monoclinic Ag2AlCr2S6 (silver aluminum chromium sulfide) (C2/m, monoclinic)
functional: DFT (r2SCAN)
average Bader volume of Ag: 27.0 Å3
average Bader volume of Al: 4.4 Å3
average Bader volume of Cr: 9.3 Å3
average Bader volume of S: 24.5 Å3